Computed values

With r2SCAN+U, we obtain for Ba$_{4}$Cu$_{3}$O$_{6}$(CO$_{3}$) (Imm2, no. 44) a signed distance to the hull of all other phases (positive above) of 44 meV atom⁻¹.